Simulation summary

According to DFT (LDA), Cd2MgSTe2 (I-4m2, No. 119) (remark: without LO-TO splitting) has a top optical phonon of 299 cm-1.